Calculated properties

MACE-MPA-0 (machine-learned potential) gives Ag2GaSn (space group P4/mmm) (remark: without LO-TO splitting) a highest phonon wavenumber at q = 0 (without LO–TO splitting) of 119 cm^-1.
r2SCAN gives NbPd (space group P4/nmm, #129) a formation enthalpy of -0.3 eV per atom.
AM05 gives MnPd₂Pb (space group Fm3̄m, #225) (remark: without LO-TO splitting) a highest phonon wavenumber at q = 0 (without LO–TO splitting) of 166 cm^-1.
r2SCAN predicts that ScLiO₂ (space group R3̄m, #166) has a V/N of 13 A^3/atom.
PBEsol+D3(BJ) predicts that magnesium indium sulfide (space group P4̄2m, #111) (remark: without LO-TO splitting) has a highest phonon wavenumber at q = 0 (without LO–TO splitting) of 372 cm^-1.
HSE06 predicts that BeZn₃S₃Te (space group P3m1, #156) has a V/N of 21 A^3/atom.
rev-vdW-DF2 predicts that RuMo₂Al (space group Ama2, #40) has a density of states within about 0.2 eV of the Fermi energy of 0.746 states/eV per atom.
HSE12s gives A15 Ta₃Au (remark: without LO-TO splitting) a highest phonon wavenumber at q = 0 (without LO–TO splitting) of 254 cm^-1.
PBEsol predicts that Ti₃Mo₂ (space group R3̄m, #166) has a density of states within about 0.2 eV of the Fermi energy of 1.275 states/eV per atom.
r2SCAN gives CdZnIn4O8 (space group R3m) (-0.8% biaxial strain in the (0001) plane) a V/N of 13 A^3/atom.
r2SCAN+SOC predicts that TaMoGe₂Si₂ (space group Amm2, #38) has a formation enthalpy of -0.2 eV per atom.
r2SCAN gives BaAg₂Si₂ (space group I4/mmm, #139) (+2% biaxial strain in the (110) plane, other dimensions held) a density of states within about 0.2 eV of the Fermi energy of 0.354 states/eV per atom, a strain energy E_s of 8.535 meV per atom and an average in-plane stress (σ_xx + σ_yy)/2 (tensile > 0) of 3.001 GPa.
HSE06 gives Ca₂LaTaO₆ (space group R3̄, #148) a V/N of 14 A^3/atom.
WC gives Mo₃PdSe₈ (space group R3̄, #148) a computed band gap E_g of 0.0 eV.
r2SCAN gives MgZrNi₄ (space group F4̄3m, #216) a density ρ of 7.391 g/cm³, an average nearest-neighbor distance of 2.533 angstrom, a unit cell dimension a of 6.803 angstrom and a mean bond length between the Ni site and its 6 nearest neighbours of 2.405 angstrom.
HISS predicts that CaAuLi (space group Cm, #8) has a V/N of 23 A^3/atom.
PBEsol predicts that CdYAl₄ (space group Immm, #71) has a density of states within about 0.2 eV of the Fermi energy of 0.330 states/eV per atom, a modulus of rigidity (Hill average) of 39.33 GPa, an E_Hill of 100.3 GPa, a direction-averaged Drude plasma frequency of 5.260 eV, a ρ_0λ averaged over transport directions of 15.27 10⁻¹⁶ Ω m² and a VRH Poisson's ratio of 0.276.
r2SCAN gives CdCo₃O₄ (space group P4̄m2, #115) (remark: not the ground state) a density of states within about 0.2 eV of the Fermi energy of 0.254 states/eV per atom, a spin polarisation of the electronic states near the Fermi level of -90.49 % and a highest spin moment of any atom of 2.535 μB.
PBEsol predicts that PtIrCu₂ (space group Fm3̄m, #225) has a V/N of 13 A^3/atom.
PBEsol gives SrCu₂In₂ (space group I4/mmm, #139) a softest optical mode frequency at q = 0 (negative if unstable) of 88.47 cm^-1.
PET-OMat-S (machine-learned potential) predicts that CaLa2VO6 (space group R-3) has a V/N of 14 A^3/atom.
r2SCAN gives CoZn₂ (space group P3̄m1, #164) a density ρ of 8.233 g/cm³, an average nearest-neighbor distance of 2.545 angstrom, a unit cell dimension a of 2.633 angstrom, a c-axis lattice parameter of 6.374 angstrom and a mean bond length between the Co site and its 12 nearest neighbours of 2.589 angstrom.
r2SCAN+rVV10 predicts that RbRhF6 (space group R-3m) has a magnetic moment per atom of 0.2 Bohr magnetons per atom.
r2SCAN+SOC predicts that Ag₂SnGeBr₆ (space group R3, #146) (-1.5% uniaxial strain along [0001]) has a V/N of 32 A^3/atom.